PBEsol ΔSCF on r2SCAN+rVV10 geometries gives a surface Co atom (bonded to 9 Co, and to Cl of the adsorbate; 0.1 Å above the adsorbate-free surface's top heavy atom; one of 4 alike) beside intact adsorbed HfCl4 on adsorbate-free Co (0001) facet (θ = 1.19 nm⁻²) (remark: its lab check passed, but had no case like this; about the mean of a spin-split line) a Co 2p3/2 chemical shift referenced to the substrate's own Co 2p3/2 line of -0.21 eV.